Calculated properties

Q: What does DFT (r2SCAN) give for Sc2TaNbAuAg [Cm] (1 + 1 superlattice)?
A: The electronic DOS in a window of about ±0.4 eV centered on the Fermi energy is 0.675 states/eV per atom.

Q: What does WC give for monoclinic Nb$_2$AsP [Cm, no. 8] (remark: doubtful: it includes the strain energy of another functional's geometry)?
A: The ΔH$_f$ is -0.9 eV per atom.